Computed values

crystal, system, theory, C-H distance at the transition state (a bond that the reaction forms) [Å], C-C distance at the transition state (a bond that the reaction breaks) [Å], lower bound on the transition state's imaginary frequency [cm-1]
"fluorine-terminated diamond(100) (2×1), a single F on every dimer atom", "etch step (*C)2(*CF)CF + H(g) → (*C)2CHF + *CF• (H• breaking the C-C dimer bond), 1.01 nm² cell", r²SCAN+rVV10, 1.42, 1.75, 1077